| Crystal | System | Functional | Remark | Adsorption energy of the pre-reaction complex (negative if exothermic) [eV] |
|---|---|---|---|---|
| β-Si3N4(0001) with 6.0 NH2 and 6.0 NH per nm² | etch step (*N)2(*NH)Si(OH) + HCl(g) → (*N)2(*NH)SiCl + H2O(g) (HCl replacing OH), 1.50 nm² cell | RPBE//r2SCAN+rVV10 | not checked against measurements; a proton is already shared or passed in the adsorbed state | -0.41 |